First-principles data

[r2SCAN] a-Ga-Zn-O (cation ratio Ga:Zn = 2:1), O atom (neighbours Ga at 1.79 Å (which has 4 O), Ga at 1.85 Å (3 O), Zn at 1.95 Å (4 O); 2.83 Å from the defect) at an O vacancy holding one H (charge 0; as H on metal; the missing O was bonded to 2 Ga and 1 Zn; nearest metals Ga at 1.8 Å, Ga at 2.1 Å, Zn at 2.4 Å, Ga at 3.6 Å and Ga at 3.6 Å) (remark: a learned potential made the glass; it may ionize in a larger cell; this form is never the stable one in HSE06): atomic s spin population ρ_s in the PAW sphere = 0.007 electrons, p-orbital spin population in the atom's PAW sphere = 0.037 electrons
[r²SCAN molecular dynamics] H-passivated Si(111) (initially one H per top-layer Si) with HCl added at a coverage of 5.2 nm⁻², recoil ejection of SiCl3 from the surface, 6.102 eV of recoil energy imparted along the outward normal to the entire SiCl3 moiety, attached via 1 Si–Si bond with its Si lying 1.72 Å beneath the topmost atom, 1.15 nm² simulation cell, 0 K, single run: magnetic moment enclosed by the atom-centred spheres of the SiCl3 at a simulation time of 185.59 fs = 0.00 μB
[r²SCAN+rVV10] monoclinic P21/c phase of HfO2 with 6.25% of its cations replaced by Sr, one adjacent cation plane after another along the c axis of the polar phase, and 3.12% of its O atoms removed for charge neutrality, σ = 0, Hf30Sr2O62 supercell: effective coordination number of strontium = 4.8, average bond distance of Sr to its bonded neighbors = 2.360 angstrom, effective coordination number of hafnium = 6.7, average bond distance of Hf to its bonded neighbors = 2.126 angstrom, effective coordination number of oxygen = 3.4, average bond distance of O to its bonded neighbors = 2.132 angstrom
[PBE0-D3(BJ)//ωB97X-D3(BJ)] the gas-phase dissociative ionization e⁻ + GeH2I → GeH2 + I⁺ + 2 e⁻ (remark: not checked against measurements): thermochemical onset at 0 K = 12.37 eV
[optB88-vdW//rev-vdW-DF2] the reaction Al(N(CH3)2)2(acac)* → Al(N(CH3)2)(acac)* + N(CH3)2* on Al/Sc-terminated Al3Sc(111), acac: acetylacetonate (remark: this method puts whole depositions too far uphill): reaction energy relative to isolated adsorbed species, without coadsorbate interactions = -0.02 eV
[r²SCAN on r²SCAN+rVV10 geometries] Al2O3 (amorphous), one Ne atom, passing through a ring of 6 Al and 6 O at one periodic cell's bottleneck, centred 0.68 Å from the nearest atom of the undisturbed structure, closest contact 2.17 Å between Ne of the gas and O of the glass (remark: not checked against measurements; a learned potential made the glass; bonds of the glass change): permeation energy barrier ΔE_perm (top of the easiest pathway through the glass, with the free gas as zero) = 3.59 eV, migration barrier from the lowest-energy site to the highest saddle point on the most favorable path through the glass = 3.30 eV
[r2SCAN] non-crystalline In–Ga–Zn oxide with [In]:[Ga]:[Zn] = 1:2:1, O atom (bonded to 2 Ga and 1 Zn; 4.00 Å from the defect) at an O vacancy (charge 0; the missing O was bonded to 3 Ga; nearest metals Ga at 1.6 Å, Ga at 1.8 Å, Ga at 2.4 Å, Zn at 2.7 Å and Ga at 3.5 Å) (remark: not checked against measurements; a learned potential made the glass; with the core hole its sign may differ): initial-state O 1s core-level shift (CLS) from the mean O binding energy in the defect-free film = 0.20 eV, initial-state O 1s core-level binding energy shift relative to the same atom in the defect-free structure = 0.14 eV
[B3LYP-D4/C-PCM] the first transition state in the aqueous cleavage of the Si-N bond of SiH(NH2)2-NHSiH3 (a cluster model of hydrogen-rich nitride or polysilazane) by water, 3 further explicit waters, in pure water, associative path; at this point: Si-O forms: r(Si–N_leaving) = 1.707 angstrom, imaginary-mode frequency ν_i (magnitude) = 94 cm-1, forming Si–O bond distance = 2.774 angstrom, ∠(incoming group···central atom–leaving group) = 75 °
[RPBE on rescaled r²SCAN geometries] MoSi2 (space group I4/mmm), free-standing 1.36 nm thick (110) film, 6 atomic layers, 300 K, current along [1-10] (remark: not checked against measurements): G_ball/W (ΔE_F = -0.2 eV) = 5.14 G₀/nm, G_ball/W (ΔE_F = -0.1 eV) = 4.27 G₀/nm, G_ball/W (ΔE_F = +0.1 eV) = 7.67 G₀/nm, G_ball/W (ΔE_F = +0.2 eV) = 8.47 G₀/nm
[HSE06] rutile germanium dioxide (space group P4_2/mnm), N at the O position (NO), ground-state structure at each charge state q (remark: the supercell may bias an open shell's anisotropy; not checked against measurements): lowest principal elastic dipole moment at charge 0 (positive sign: defect expands the lattice) = 2.4 eV, P_2 (q = 0), elastic dipole tensor eigenvalue with P_1 ≤ P_2 ≤ P_3 (positive for expansion) = 3.8 eV, largest eigenvalue of the defect force-dipole tensor at charge 0 (positive when the defect expands the lattice) = 4.4 eV
[harmonic transition-state theory on RPBE//rev-vdW-DF2] H2_ads + Cl_ads -> HCl_ads + H_ads on Mo3Si(110) (Si-terminated): log10 of the forward rate coefficient in s⁻¹ per surface site at 200 °C, for unit coverages of the reactants = 3.2, log10 of the forward rate coefficient in s⁻¹ per surface site at 300 °C, for unit coverages of the reactants = 5.1, log10 of the forward rate coefficient in s⁻¹ per surface site at 400 °C, for unit coverages of the reactants = 6.5, common logarithm of the rate constant of the back reaction in s⁻¹ per site, at 300 °C and unit coverages = 13.1
[r²SCAN-D4/SMD//B3LYP-D4 with no outer waters] the aqueous conversion of [Ni(C2O4)(OH)(H2O)3]⁻ (octahedral, triplet, ligand bound by 2 carboxyl O) to [Ni(C2O4)(OH)(H2O)4]⁻ (octahedral, triplet, ligand bound by 1 carboxyl O), balanced by liquid water; ligand, in any protonation state: oxalate (remark: not checked against measurements): standard-state Gibbs free energy change (25 °C) = 33.0 kJ/mol